Formula, Symmetry, Case, Method, Remark, Result
Zr6N7(3-2-12) surface, R-3, -, DFT-r2SCAN, -, surface energy per unit area 1.37 J/m2
β-vanadium pentoxide, -, -, "HSE06, without spin-orbit coupling", -, theoretical photodiode E_g 2.89 eV
Al3Zn5Li3, P3m1, -, DFT-r2SCAN, -, charge-current spin polarization P_j (majority spin positive) 0.00 %; minimum plasma energy ħω_p over all directions 4.98 eV; ħω_p (largest principal component) 6.67 eV; ρ_0λ 11.3 10⁻¹⁶ Ω m²; ρλ figure of merit along the optimum axis 9.7 10⁻¹⁶ Ω m²; ρλ figure of merit along the least favorable axis 17.3 10⁻¹⁶ Ω m²
BiHf3, P4_2/n, -, r²SCAN+rVV10, -, formation energy -0.12 eV per atom
BiNa3Se3, I-43m, -, r²SCAN+rVV10, -, shear modulus 8 GPa; Young's modulus E 21 GPa
Sn2Rb2O3, R-3m, -, DFT-r2SCAN, -, net magnetic moment μ 0.00 μB per atom
Y2LaSi6N11, P4bm, -, "an optimally tuned hybrid (PBE-based, with a spin-orbit correction)", -, theoretical energy difference ΔE_g between the smallest direct and fundamental band gaps using the optimally tuned (OT) hybrid 0.00 eV
Hf2NH, P-3m1, -, DFT-PBEsol, -, cell volume per atom 11.4 Å³ per atom
NaLuO2, R-3m, (10-14) surface, DFT-r2SCAN, -, E_vac − E_VBM 4.50 eV
IrAsTe, P2_13, -, r²SCAN+rVV10, -, cell volume per atom 19.7 Å³ per atom
SmRhIn, P-62m, -, "r²SCAN, for the best-conducting or the mean polarisation", above a zero of ε1 at 1.46 eV that is too damped to count, lowest plasmon resonance energy (max-conductivity or avg. polarization) 13.00 eV
GaSiCN, P3m1, treated as non-magnetic, DFT-r2SCAN, -, cell volume per atom 10.8 Å³ per atom